Simulation summary

- cobalt pyroborate (Co2B2O5) (space group P-1): r2SCAN+U+rVV10 formation energy -2.04 eV per atom